Simulation summary

DLPNO-CCSD(T)/CBS//B3LYP-D4 plus ωB97M-V/SMD solvation predicts that water attack on cluster-modeled SiO₂ (SiF₃-OSi(OH)₃) with Si-O bond rupture in aqueous solution (+2 explicit H2O, pure H2O, associative) (remark: this method missed its lab check; the change with temperature is unreliable) has a log10 k (Eyring, per bond, k in s⁻¹, 80 °C, pure water) of 4.7 and a log10 k (Eyring, per bond, k in s⁻¹, 160 °C, pure water) of 4.5.
RPBE on r2SCAN geometries gives a Pd_Hf center in HfN (Fm3̄m) (chemical potentials bounded by the elemental phases or spontaneous vacancy formation, competing compounds not considered) (remark: not checked against measurements) a Pd impurity formation energy in the Hf-rich limit, referenced to bulk Pd of 3.02 eV and a Pd impurity formation energy in the N-rich limit, referenced to bulk Pd of 2.25 eV.